{"compound": "tetragonal germanium diselenide (GeSe₂)", "space_group": "P4₁2₁2", "method": "TASK", "50th-percentile optical transition energy [eV]": 5.612}
{"compound": "cubic Ga₄P₃N", "space_group": "Pm3̄m", "method": "r²SCAN", "theoretical density [g/cm3]": 5.301, "average nearest-neighbour interatomic distance [angstrom]": 2.472, "length of lattice vector a [angstrom]": 4.944, "mean distance between the phosphorus site and the 6 closest atoms [angstrom]": 2.472}
{"compound": "orthorhombic Fe₇Ni", "space_group": "Pmmm", "system": "+1% biaxial strain in the (100) plane", "method": "PET-OMat-S (machine-learned potential)", "mean atomic volume [Å^3/atom]": 11.6}
{"compound": "monoclinic C₁₃H₁₀N₄Te₅", "space_group": "C2", "system": "+1.5% biaxial strain in the (010) plane, other dimensions held", "method": "HSE06+D3", "calculated minimum vertical band gap [eV]": 2.076}